HfO2 (Pca21), Ta on Hf's site next to interstitial H by HSE06 hybrid DFT → total magnetic moment in charge state +2 0 μB, total magnetic moment in charge state 0 0 μB, total magnetic moment in charge state -1 1 μB, total magnetic moment in charge state -2 0 μB, total magnetic moment in charge state -3 1 μB
scandium carbodiimide (Sc2(CN2)3) (#167), O substitutional on N by DD-RSH-CAM → trap level E_t − E_v (+1/−1) 4.04 eV, trap depth E_c − E_t (+1/−1) 1.94 eV
Bi2BaB4O10 (#14), O self-interstitial, at the defect's most favorable μ limit by r2SCAN with HSE06 band edges → defect formation energy at the valence band maximum (q = +2) 0.85 eV, defect formation energy at the valence band maximum (q = +1) 1.49 eV, defect formation energy at the valence band maximum (q = 0) 2.52 eV, defect formation energy at the valence band maximum (q = -1) 4.76 eV, defect formation energy at the valence band maximum (q = -2) 6.71 eV
ordered Si0.5Ge0.5 (#216), diffusion of interstitial H, ordered zinc-blende, q=+1 by HSE06 hybrid DFT → three-dimensional migration energy 0.63 eV
ScVO4 (Cmcm), Co on Sc's site, in the growth that favours it most by r2SCAN with HSE06 band edges (remark: further charges may be stable) → defect formation energy at mid-gap 0.79 eV
ruthenium diselenide (RuSe2) (#11) by r2SCAN+rVV10 → E above hull 139 meV atom⁻¹, atomization energy per atom 4.44 eV per atom, ρ_calc 7.11 g/cc [expt.: RuSe2 (Pa-3): cohesive energy 4.59 eV per atom (heats of formation); RuSe2 (pyrite, Pa-3): density 8.25 g/cm³]
3R-silver ferrite(01-12), terminated by O over AgFe, from the bulk band edges by r2SCAN+U → electron affinity 4.02 eV
Hf7ZrO16 (I-4m2), (101) surface, ending in 2 O over 2 O and Hf3Zr and, on the other side, ending in 2 O over 2 O and 4 Hf by r2SCAN meta-GGA → mean surface excess energy per unit area 1.34 J/m^2, occupied surface-state energy relative to the VBM 0.55 eV, unoccupied surface-state position below the conduction band edge 0.10 eV, tensile surface stress averaged over both faces and all in-plane directions 5.0 N/m